First-principles data

- GaInYSb<sub>3</sub> (#12): PET-OMat-S (machine-learned potential) (remark: without LO-TO splitting) ω<sub>max</sub>(Γ) 171 cm^-1
- MoTiN<sub>2</sub> (#164): MACE-MPA-0 (machine-learned potential) (remark: without LO-TO splitting) ω<sub>max</sub>(Γ) 547 cm^-1